Simulation summary

At the r2SCAN with semicore states level, an O atom (bonded to 1 In, 1 Ga and 1 Zn at 1.87 to 2.15 Å) in amorphous InGaZnO4 cooled from the melt at 3 K/ps (pristine, quenched model 3) (remark: such values missed their lab check; a learned potential made the glass) shows a quadrupole coupling C_Q of ¹⁷O of 5.33 MHz. According to transition-state theory on ωB97M-V//r2SCAN+rVV10, bis(diethylamino)silane adsorbed on amorphous SiO2 with 4.1×10¹⁴ OH/cm² (in-plane cell area 1.45 nm²) (remark: not checked against measurements; one patch of a glass that a learned potential made; the reference surface relaxed to a lower form; the slab has a lower form) has a Arrhenius activation energy of molecular desorption (250 °C) of 1.07 eV, a log10 of the rate constant of molecular desorption in s⁻¹ (150 °C) of 6.8, a log10 of the rate constant of molecular desorption in s⁻¹ (250 °C) of 9.3, a log10 of the rate constant of molecular desorption in s⁻¹ (350 °C) of 10.9 and a log10 of the rate constant of molecular desorption in s⁻¹ (450 °C) of 12.1.